With r2SCAN meta-GGA, we obtain for LaC2IO6 (C2/c) a La 5d orbital occupancy per atom of 1.0, an occupied La 5d band center relative to the valence band maximum of -4.37 eV, a La 4f orbital occupancy per atom of 0.2, an occupied La 4f band center relative to the valence band maximum of -2.95 eV, a C 2p orbital occupancy per atom of 1.4 and an occupied C 2p band center relative to the valence band maximum of -6.30 eV. Calculations on Ca2B8O15 (P-1) with r2SCAN meta-GGA yield a B 2p orbital occupancy per atom of 1.1, an occupied B 2p band center relative to the valence band maximum of -5.38 eV, an O 2p orbital occupancy per atom of 4.9 and an occupied O 2p band center relative to the valence band maximum of -3.24 eV. With r2SCAN meta-GGA, we obtain for NaBi3O4Br2 (Amm2) a Bi 6s orbital occupancy per atom of 1.7, an occupied Bi 6s band center relative to the valence band maximum of -8.24 eV, a Bi 6p orbital occupancy per atom of 1.4, an occupied Bi 6p band center relative to the valence band maximum of -3.21 eV, an O 2p orbital occupancy per atom of 5.0 and an occupied O 2p band center relative to the valence band maximum of -2.33 eV. With r2SCAN meta-GGA, we obtain for Y3Zr3NbN8 (R-3m) a N 2p orbital occupancy per atom of 4.1 and a nitrogen 2p band centre (filled states only, Fermi level at zero) of -4.05 eV. Calculations on C8H14CuN4O6 (P21) with r2SCAN+rVV10 yield a N 2p orbital occupancy per atom of 4.0, an occupied N 2p band center relative to the valence band maximum of -5.83 eV, a H 1s orbital occupancy per atom of 0.5 and an occupied H 1s band center relative to the valence band maximum of -6.57 eV. Calculations on YbZr2F11 (Ibam) with r2SCAN meta-GGA yield an Yb 5d orbital occupancy per atom of 0.9, an occupied Yb 5d band center relative to the valence band maximum of -3.51 eV, an Yb 4f orbital occupancy per atom of 13, an occupied Yb 4f band center relative to the valence band maximum of -1.01 eV, a Zr 4d orbital occupancy per atom of 1.4 and an occupied Zr 4d band center relative to the valence band maximum of -4.11 eV. Calculations on C6H2O2N2Cl2 (P-1) with r2SCAN+rVV10 yield a C 2p orbital occupancy per atom of 2.4, an occupied C 2p band center relative to the valence band maximum of -5.38 eV, a H 1s orbital occupancy per atom of 0.6, an occupied H 1s band center relative to the valence band maximum of -5.83 eV, an O 2p orbital occupancy per atom of 3.9 and an occupied O 2p band center relative to the valence band maximum of -4.98 eV. With r2SCAN meta-GGA, we obtain for MgPdRh2O6 (Cmmm) a Pd 4d orbital occupancy per atom of 8.4, a palladium 4d band centre (filled states only, Fermi level at zero) of -2.84 eV, a Rh 4d orbital occupancy per atom of 7.0, a rhodium 4d band centre (filled states only, Fermi level at zero) of -3.03 eV, an O 2p orbital occupancy per atom of 4.9 and an oxygen 2p band centre (filled states only, Fermi level at zero) of -4.12 eV.